Computed values

Stillinger-Weber (force field) gives the Hg₃SSeTe(112̄0) surface in P3m1, No. 156 (8.9 Å film) a surface energy of 0.49 J/m^2. BLYP predicts that the (010) surface of NaNO2 in Imm2 (8.1 Å film) (remark: doubtful: it includes the strain energy of another functional's geometry) has a surface energy of 0.38 J/m^2.